Task: estimate the HSE06 result for a Si dangling bond (backed by three C) near the interface of Al2O3 on 4H-SiC(0001) (0.8 Å into the 4H-SiC from interface 1, the Si face, (0001), of 4H-SiC against Al2O3, total charge 0, reaction: Si• + H2O → Si-OH + H) (remark: one path at one site in one model; an end point may not be fully relaxed; more than one step, with one saddle converged; the path dips below its end; not checked against measurements).
Answer: barrier height for the reverse reaction 0.65 eV

Q: What does HSE06 give for an O vacancy near the interface of HfO2/SiO2 on Si(001) (2.6 Å into the amorphous SiO2 from interface 1, the upper (001) face of Si against SiO2, total charge 0, reaction: among the atoms of Si-Si + HF, a step that breaks F-H and forms Hf-O, O-Hf, Si-H and Si-F) (remark: one path at one site in one model; a more direct path may be much lower; not checked against measurements)?
A: The barrier height for the reverse reaction is 4.56 eV.

Q: What does HSE06-D3(BJ)//r2SCAN+rVV10 with a ωB97M-V cluster correction give for the etch step (*Si)3SiH + Br2(g) → (*Si)2SiHBr + *SiBr (Br2 breaking the Si-Si back bond) on Si(111), with one H on each top Si atom (1.15 nm² cell) (remark: r2SCAN+rVV10 missed its lab check on barriers; a ligand bridges two atoms, which the equation doesn't show; a lower path may exist; other bonds change too)?
A: The energy barrier for the back reaction is 0.93 eV.

Q: What does ωB97M-V//r2SCAN+rVV10 with a CCSD(T) cluster correction give for the etch step (*O)2SiF(OH) + HF(g) + H2O(g) → (*O)SiF2(OH) + *OH + H2O(g) (HF breaking the Si-O back bond, with H2O as the proton's relay) on α-quartz SiO2(0001) with 9.7 geminal silanols per nm² (1.44 nm² cell) (remark: r2SCAN+rVV10 missed its lab check on barriers; a higher saddle may lie on the way; the saddle covers only a later part of the step; the saddle covers only part of the step)?
A: The reverse barrier from the adsorbed products is 0.74 eV.

Task: estimate the r2SCAN+rVV10 result for the reaction Hf(NEtMe)4 → Hf(NEtMe)3* + NEtMe* (dissociative adsorption) on bare β-Si3N4(0001) (1.50 nm² cell) (remark: this method missed its lab check on barriers; other bonds change too).
Answer: activation energy for the back reaction 0.98 eV

Q: What does HISS give for a Si dangling bond (backed by three Si) near the interface of SiO2 on Si0.75Ge0.25(001) strained to Si (0.8 Å into the Si0.75Ge0.25 from interface 2, total charge 0, reaction: Si• + H2O → Si-OH + H) (remark: one path at one site in one model; the bonds that change differ from those named; the released atom ends up bonded, not free; not checked against measurements)?
A: The barrier height for the reverse reaction is 1.09 eV.

Q: What does r2SCAN+rVV10 give for V_O near the a-SiO₂/a-InGaZnO₄ interface (3.1 Å into the amorphous InGaZnO4 from interface 2, total charge 0, reaction: the O vacancy + H2 → 2 H on its cations) (remark: one path at one site in one model; an end point may not be fully relaxed; more than one step, with one saddle converged; the path dips below its end; not checked against measurements)?
A: The barrier height for the reverse reaction is 1.04 eV.

Task: estimate the RPBE result for a normally bonded Si-Si pair close to the interface in SiO₂-on-Si(001) model 3 (1.6 Å into the Si from interface 1, total charge 0, reaction: Si-Si + H2 → Si-H + H-Si) (remark: one path at one site in one model; not checked against measurements).
Answer: barrier height for the reverse reaction 1.42 eV

Task: estimate the HSE06-D3(BJ)//r2SCAN+rVV10 result for the etch step F2(g) → F (near the surface, with no covalent bond to it) + F (on its neighbour Si), with the surface's C-Si parted (the first reaction of F2 near the C-Si back bond of (*Si)3CF) on 4H-SiC(000-1), with one F on each top C atom (0.98 nm² cell) (remark: r2SCAN+rVV10 missed its lab check on barriers; another bond may react more easily; its electronic state is in doubt; on the hexagonally stacked one of this polytype's two terraces).
Answer: energy barrier for the back reaction 1.50 eV

Task: estimate the r2SCAN+rVV10 result for the etch step *AlF3 + HF(g) → *AlF3-F + H (on 1 O) (HF splitting its H-F bond) on fluorinated α-Al2O3(1-102), with 8.2 terminal F and 8.2 bridging F per nm² (lateral cell size: 1.22 nm²) (remark: not checked against measurements; a higher saddle may lie on the way; a lower path may exist; a surface atom is also pulled from its site; other bonds change too; the product isn't quite the equation's; the saddle covers only a later part of the step; the saddle covers only part of the step; the surface is metastable, as it has a lower form).
Answer: energy barrier for the reverse reaction 2.65 eV

Task: estimate the r2SCAN+rVV10 result for the etch step *HfBr2 + HBr(g) → *HfBr2-Br + H (on 1 O) (HBr splitting its H-Br bond; once the site has reacted with 2 HBr) on bare amorphous HfO2 (1.19 nm² cell) (remark: not checked against measurements; a barrierless path may exist; a higher saddle may lie on the way; one patch of a glass that a learned potential made; other bonds change too; the product isn't quite the equation's).
Answer: energy barrier for the back reaction 1.47 eV

Task: estimate the rev-vdW-DF2//r2SCAN+rVV10 result for the reaction PH2* + H* → PH* + H2(g) (elimination from an adsorbed fragment; the group's H leaves with the other site's H) at the two atoms of one dimer (Ge-PH2 and Ge-H) on otherwise H-covered Si(001)-2×1 (2.36 nm² cell) (remark: not checked against measurements; a spin crossing wasn't calculated; its electronic state is in doubt; the path's product lies well above the lowest).
Answer: reverse barrier from the adsorbed products -0.05 eV